First-principles data

VW3Mo8 [Immm]
functional: r²SCAN
density of electronic states at ε_F: 0.49 per eV per atom

TaV2Se2S4 [P3m1]
functional: r2SCAN+rVV10
density of electronic states at ε_F: 0.20 per eV per atom

yttrium aluminum silicide Y4AlSi3 [Pmm2]
functional: r²SCAN
density of electronic states at ε_F: 0.57 per eV per atom

La3Cu2Zn intermetallic [P4/mmm]
functional: r²SCAN
density of electronic states at ε_F: 0.85 per eV per atom

LaAg3Ga intermetallic [Cm]
functional: r²SCAN
density of electronic states at ε_F: 0.42 per eV per atom

Ca2Rh4Sn3 intermetallic [Cmce]
functional: r²SCAN
density of electronic states at ε_F: 0.39 per eV per atom

iron cobalt aluminum silicide FeCoAlSi [Pmmm]
functional: r²SCAN
density of electronic states at ε_F: 0.13 per eV per atom

MgPdGa3 intermetallic [P21/c]
functional: r²SCAN
density of electronic states at ε_F: 0.30 per eV per atom

Mg3Pd12Cu intermetallic [P4/mmm]
functional: r²SCAN
density of electronic states at ε_F: 0.95 per eV per atom

chromium cobalt phosphide CrCo5P [P4/mmm]
functional: r²SCAN
density of electronic states at ε_F: 0.74 per eV per atom

calcium iridium arsenide CaIr4As12 [Im-3]
functional: r²SCAN
density of electronic states at ε_F: 0.29 per eV per atom

ScPdGa4 intermetallic [Cmcm]
functional: r²SCAN
density of electronic states at ε_F: 0.25 per eV per atom

Ba3Au3Zn intermetallic [C2/m]
functional: r²SCAN
density of electronic states at ε_F: 0.66 per eV per atom

Ni2IrCu2Zn2 intermetallic [C2/m]
functional: r²SCAN
density of electronic states at ε_F: 0.51 per eV per atom

rhenium boride Re3B [Cmcm]
functional: r²SCAN
density of electronic states at ε_F: 0.54 per eV per atom

zirconium iron boride Zr2Fe21B6 [Fm-3m]
functional: r²SCAN
density of electronic states at ε_F: 0.52 per eV per atom